First-principles data

GGA-PBEsol predicts that the band of the scissor of CH2 bonded to C and N (mixed with the antisymmetric deformation of CH3 bonded to C; 2 modes per cell) at the reacting site after the step O-H* + O-Hf(NEtMe)3* → (O)2Hf(NEtMe)2* + HNEtMe (earlier: Hf(NEtMe)4 binds at O-H and loses NEtMe as HNEtMe) on amorphous SiO2 with a surface OH density of 4.1 nm⁻² (1.5 nm² supercell) (remark: such values missed their lab check in r2SCAN+rVV10; one small patch, and a learned potential made the glass; the product may have lower forms) has a harmonic freq. (intensity-weighted avg.) of 1403 cm^-1.

r²SCAN gives the nearest metal to an H on metal at an O vacancy holding two H (charge +2) in underdense amorphous InGaZnO4 of density 5.24 g/cm³ (remark: such values missed their lab check; a learned potential made the glass; some sites include a lasting rearrangement of the glass) a site-averaged magnitude of the ⁷¹Ga NMR quadrupolar coupling C_Q (6 such Ga sites) of 14.1 MHz, a minimum magnitude of C_Q(⁷¹Ga) over 6 such Ga sites of 9.6 MHz, a magnitude of the strongest ⁷¹Ga NMR quadrupolar coupling C_Q among 6 such Ga sites of 21.3 MHz and a 1σ variability of the ⁷¹Ga QCC magnitude (C_Q) among 6 Ga sites of 5.2 MHz.

r²SCAN predicts that a periodically ordered alloy containing 1 Te_Si per 16 Si lattice sites in Si (Fd-3m, no. 227) (Si15Te (F-43m), uncharged cell, pure shear stress on (111) along [11-2], other stresses zero) has a stored elastic energy under 38.5% shear deformation of 212.7 meV per atom, a stored elastic energy under 42% shear deformation of 248.2 meV per atom and a stored elastic energy under 45.5% shear deformation of 284.3 meV per atom.

r²SCAN+rVV10 predicts that a freestanding HfO2 membrane with (001) faces and 2 cation layers, derived from the centrosymmetric Pbcn polymorph (orientation given in the axes of a 4.9 × 5.7 × 5.2 Å cell, both faces clean) (remark: not checked against measurements; the film left that phase as it relaxed, and what it became depends on the search) has a mean cation–anion bond length in cation layer 1 (numbered from the surface, average of the two faces) of 2.035 Å.

optB88-vdW//rev-vdW-DF2 gives CH3CH2O adsorbed on ethylbenzene-precovered Ru(0001) (1.3 PhEt/nm²) (1.59 nm² cell, PhEt: ethylbenzene) (remark: the same calculation in rev-vdW-DF2 missed its lab check on clean surfaces) a formation energy relative to CH4(g), H2O(g) and H2(g) of 0.77 eV.